1. Mo3NbSe8 (Pmm2, No. 25), uniaxially strained by +3% along [001], zero transverse strain: GFN1-xTB (tight binding) (remark: doubtful: it relaxed to a cell whose proportions differ from the given one's by over 8%) density of states within about 0.4 eV of the Fermi level 0.328 states/eV per atom, energy relative to the unstrained cell 6.378 meV/atom, uniaxial stress, positive in tension 3.345 GPa